Computed values

Formula; Symmetry; Method; Electronic contribution to the dielectric constant as entered in AMSET
indium gallium nitride In3GaN4; Cm, no. 8; perturbation theory (r²SCAN); 8.2
gold tin oxide Au4SnO4; P42/n, no. 86; perturbation theory (r²SCAN); 8.1
silver palladium oxide Ag2PdO2; Immm, no. 71; perturbation theory (r²SCAN); 9.8
Bi4Se3S3; Pmc21, no. 26; perturbation theory (r²SCAN); 13.6